Relaxed structures from a DFT study of a recoiling Se atom in WSe2; 2H polytype, bonded to 3 W, 150-atom cell at 0 K, at r2SCAN+rVV10's lattice, 31° from pointing at a bonded neighbour, on a line that passes 0.9 Å from the Se atom 4.6 Å ahead

They can include metastable forms, forms that only their symmetry keeps from distorting, and reference structures, such as a clean host or a free molecule. Many lattices were held, and may come from another functional. Learned potentials proposed many of the starting structures, and made any amorphous part.

A supercell after a recoil (100 Se and 50 W atoms), relaxed in r2SCAN:
150
Lattice="6.6108 5.7251 -13.1797 1.6527 8.5876 13.1797 16.5269 0 0" pbc="T T T"
Se 11.61 6.779 -11.378
Se 14.951 6.772 -11.412
Se 18.287 6.791 -11.362
Se 8.306 6.788 -11.314
Se 21.577 6.8 -11.305
W 14.945 4.853 -9.756
W 11.639 4.848 -9.741
W 18.251 4.847 -9.738
W 8.344 4.851 -9.701
W 21.547 4.854 -9.698
W 9.981 7.719 -9.665
W 13.297 7.72 -9.74
W 16.591 7.721 -9.726
W 19.908 7.722 -9.635
W 23.211 7.613 -9.534
Se 6.682 3.874 -8.057
Se 10.001 3.886 -8.065
Se 13.298 3.909 -8.083
Se 16.592 3.902 -8.086
Se 19.889 3.878 -8.069
Se 11.671 6.743 -8.064
Se 18.214 6.736 -8.051
Se 14.939 6.752 -8.083
Se 8.394 6.698 -7.958
Se 21.508 6.697 -7.949
Se 14.933 4.856 -5.022
Se 18.339 4.871 -5.007
Se 16.656 7.765 -4.962
Se 21.578 10.563 -5
Se 5.099 4.86 -4.892
Se 11.576 4.858 -4.935
Se 6.712 7.74 -4.857
Se 13.251 7.76 -4.934
Se 19.947 7.755 -4.896
Se 8.324 10.532 -4.858
Se 18.303 10.565 -4.867
Se 8.34 4.854 -4.841
Se 9.973 7.72 -4.839
Se 11.638 10.567 -4.842
Se 14.969 10.58 -4.848
W 13.231 3.834 -3.364
W 16.68 3.847 -3.431
W 14.968 6.841 -3.365
W 3.418 3.894 -3.293
W 18.269 6.76 -3.289
W 20.033 9.674 -3.258
W 6.7 3.891 -3.187
W 9.997 3.887 -3.2
W 11.656 6.746 -3.231
W 5.05 6.777 -3.224
W 8.337 6.764 -3.171
W 9.983 9.615 -3.171
W 13.302 9.615 -3.2
W 16.645 9.603 -3.215
W 6.585 9.673 -3.242
Se 14.946 4.849 -1.961
Se 16.632 1.993 -1.686
Se 18.263 4.818 -1.689
Se 3.366 1.992 -1.604
Se 13.339 1.996 -1.603
Se 11.692 4.823 -1.588
Se 5.014 4.855 -1.566
Se 13.34 7.677 -1.589
Se 16.613 7.666 -1.603
Se 19.931 7.757 -1.594
Se 18.365 10.545 -1.553
Se 6.691 1.976 -1.523
Se 10.033 1.966 -1.529
Se 8.346 4.844 -1.515
Se 10.017 7.695 -1.525
Se 6.635 7.786 -1.543
Se 14.986 10.543 -1.531
Se 8.245 10.576 -1.544
Se 11.649 10.566 -1.514
Se 15.82 4.348 0.147
Se 6.671 3.908 1.783
Se 10.015 3.916 1.809
Se 5.008 6.752 1.801
Se 8.34 6.764 1.778
Se 6.679 9.626 1.766
Se 9.987 9.618 1.777
Se 13.291 9.591 1.809
Se 16.591 9.579 1.816
Se 19.901 9.606 1.782
Se 8.332 12.509 1.802
Se 11.627 12.491 1.783
Se 14.939 12.477 1.767
Se 18.257 12.483 1.763
Se 21.57 12.497 1.782
Se 3.339 3.91 1.867
Se 13.315 3.936 1.943
Se 11.662 6.748 1.852
Se 14.924 6.723 1.942
Se 18.227 6.723 1.875
Se 16.618 3.887 2.257
W 8.331 4.859 3.447
W 6.682 7.72 3.438
W 8.331 10.576 3.438
W 11.633 10.579 3.447
W 18.256 10.581 3.441
W 21.559 10.577 3.436
W 5.035 4.846 3.479
W 11.618 4.851 3.543
W 9.977 7.722 3.462
W 13.283 7.735 3.543
W 16.594 7.708 3.544
W 19.897 7.723 3.481
W 14.938 10.582 3.452
W 18.34 4.902 3.646
W 14.874 4.894 3.703
Se 6.7 3.894 5.115
Se 9.937 3.887 5.142
Se 5.05 6.774 5.122
Se 8.32 6.767 5.111
Se 6.682 9.624 5.099
Se 9.976 9.634 5.111
Se 19.914 9.647 5.11
Se 13.278 9.674 5.141
Se 16.601 9.669 5.128
Se 3.46 3.879 5.222
Se 11.596 6.787 5.173
Se 18.281 6.836 5.231
Se 13.21 3.872 5.266
Se 16.627 3.882 5.292
Se 14.927 6.847 5.266
Se 14.929 10.495 8.221
Se 18.274 10.487 8.172
Se 3.401 7.645 8.289
Se 6.713 7.684 8.333
Se 10.013 7.696 8.345
Se 13.326 7.673 8.312
Se 16.581 7.653 8.284
Se 5.088 10.54 8.261
Se 11.646 10.549 8.332
Se 8.374 10.56 8.334
W 14.961 6.621 9.922
W 3.395 9.586 9.886
W 16.608 9.602 9.893
W 1.715 6.728 9.955
W 5.044 6.742 9.993
W 8.364 6.745 10.007
W 11.688 6.73 9.987
W 6.708 9.604 9.973
W 10.014 9.6 10.008
W 13.328 9.587 9.967
Se 13.374 7.627 11.628
Se 3.363 7.721 11.612
Se 16.572 7.664 11.587
Se 6.695 7.708 11.658
Se 10.033 7.684 11.668

A supercell after a recoil (100 Se and 50 W atoms), relaxed in r2SCAN:
150
Lattice="6.6108 5.7251 -13.1797 1.6527 8.5876 13.1797 16.5269 0 0" pbc="T T T"
Se 8.304 6.784 -11.388
Se 11.641 6.763 -11.439
Se 14.985 6.77 -11.404
Se 18.289 6.782 -11.336
Se 21.543 6.796 -11.328
W 8.342 4.839 -9.765
W 11.646 4.842 -9.785
W 14.954 4.84 -9.764
W 9.999 7.712 -9.751
W 13.297 7.713 -9.769
W 18.253 4.843 -9.726
W 21.575 4.848 -9.723
W 16.611 7.713 -9.691
W 23.211 7.715 -9.657
W 19.911 7.613 -9.558
Se 6.706 3.871 -8.093
Se 9.999 3.895 -8.111
Se 13.291 3.903 -8.107
Se 16.594 3.88 -8.089
Se 19.916 3.867 -8.083
Se 8.377 6.724 -8.076
Se 11.654 6.742 -8.116
Se 14.92 6.739 -8.091
Se 18.202 6.692 -7.987
Se 21.611 6.691 -7.973
Se 14.973 4.849 -5.051
Se 11.573 4.88 -5.067
Se 9.947 7.725 -5.073
Se 18.333 4.849 -4.951
Se 13.225 7.738 -5.026
Se 16.651 7.749 -4.962
Se 5.045 4.838 -4.862
Se 8.28 4.881 -4.932
Se 6.697 7.685 -4.878
Se 19.938 7.702 -4.861
Se 8.358 10.549 -4.875
Se 21.569 10.541 -4.858
Se 11.59 10.57 -4.894
Se 14.934 10.578 -4.882
Se 18.263 10.567 -4.862
W 13.222 3.859 -3.466
W 16.673 3.835 -3.383
W 11.537 6.794 -3.399
W 14.919 6.836 -3.407
W 9.968 3.921 -3.342
W 18.245 6.74 -3.253
W 8.446 6.805 -3.299
W 9.985 9.473 -3.283
W 13.246 9.58 -3.271
W 3.389 3.886 -3.216
W 6.691 3.899 -3.205
W 5.056 6.735 -3.192
W 6.714 9.585 -3.209
W 16.593 9.601 -3.233
W 19.911 9.603 -3.194
Se 14.947 4.858 -1.991
Se 13.26 2.023 -1.706
Se 11.614 4.892 -1.749
Se 13.197 7.648 -1.675
Se 10.011 2.023 -1.632
Se 16.567 2.005 -1.62
Se 18.211 4.822 -1.607
Se 8.423 4.916 -1.611
Se 6.799 7.681 -1.566
Se 16.539 7.669 -1.62
Se 19.893 7.681 -1.55
Se 11.595 10.448 -1.577
Se 8.396 10.471 -1.561
Se 14.905 10.515 -1.572
Se 3.36 1.975 -1.543
Se 6.702 1.989 -1.534
Se 5.038 4.832 -1.529
Se 18.236 10.553 -1.544
Se 21.581 10.551 -1.539
Se 14.066 4.381 0.115
Se 6.692 9.613 1.743
Se 11.641 12.469 1.739
Se 14.96 12.463 1.745
Se 3.354 3.909 1.786
Se 6.702 3.905 1.759
Se 10.036 3.909 1.847
Se 8.369 6.748 1.785
Se 18.235 6.741 1.833
Se 5.033 6.757 1.757
Se 10.002 9.59 1.766
Se 13.308 9.565 1.8
Se 16.605 9.581 1.792
Se 19.91 9.607 1.758
Se 8.329 12.488 1.757
Se 18.272 12.48 1.762
Se 21.568 12.499 1.777
Se 16.577 3.928 1.921
Se 11.67 6.719 1.865
Se 14.972 6.72 1.93
Se 13.274 3.886 2.229
W 5.04 4.85 3.423
W 6.692 7.71 3.419
W 19.922 7.711 3.442
W 8.341 10.567 3.412
W 11.643 10.57 3.422
W 14.958 10.571 3.436
W 18.265 10.569 3.428
W 21.569 10.567 3.415
W 8.338 4.842 3.458
W 18.276 4.842 3.521
W 10.001 7.715 3.473
W 13.303 7.702 3.534
W 16.616 7.725 3.528
W 11.562 4.896 3.632
W 15.018 4.883 3.683
Se 3.431 3.877 5.116
Se 6.671 3.885 5.09
Se 5.052 6.756 5.09
Se 8.319 6.765 5.109
Se 6.692 9.617 5.078
Se 9.984 9.644 5.096
Se 19.926 9.625 5.089
Se 13.292 9.663 5.116
Se 16.618 9.664 5.123
Se 9.91 3.871 5.199
Se 16.684 3.864 5.249
Se 11.617 6.827 5.221
Se 18.303 6.774 5.155
Se 13.276 3.874 5.279
Se 14.973 6.832 5.254
Se 11.596 10.54 8.237
Se 14.933 10.485 8.155
Se 18.285 10.489 8.209
Se 13.286 7.647 8.284
Se 16.616 7.648 8.297
Se 3.387 7.671 8.321
Se 6.668 7.692 8.335
Se 9.968 7.688 8.318
Se 5.049 10.545 8.319
Se 8.315 10.563 8.318
W 13.284 9.595 9.872
W 16.593 9.609 9.883
W 1.741 6.723 9.984
W 5.016 6.722 9.994
W 8.321 6.736 9.987
W 11.635 6.744 9.975
W 14.949 6.733 9.968
W 3.371 9.592 9.958
W 6.684 9.599 9.997
W 9.978 9.61 9.957
Se 9.984 7.706 11.639
Se 13.297 7.734 11.607
Se 16.597 7.727 11.608
Se 3.37 7.696 11.652
Se 6.672 7.676 11.662
